zinc gallium selenide ZnGa2Se2 [R-3m, #166] by PBEsol (remark: without LO-TO splitting) => ω_max(Γ) 303 cm-1
Ba-Mg-Cu compound BaMgCu [P4/nmm, #129], with the lattice vectors of BaMgAu by WC (remark: doubtful: it relaxed to a cell whose proportions differ from the given one's by over 8%; without LO-TO splitting) => ω_max(Γ) 236 cm-1
zirconium gallium nitride Zr4GaN3 [Pm-3m, #221] by LDA (VWN) => N(E) within ~0.2 eV of E_F 0.374 states/eV per atom
magnesium cadmium telluride MgCd2Te3 [Cmc2_1, #36], uniaxial [001] strain of -2.25%, laterally clamped by PBEsol => minimum optical phonon frequency ω_min at the Γ point (imaginary modes negative) 25.91 cm-1, direction-averaged optical dielectric constant 7.276, n_∞ (orientational average) 2.697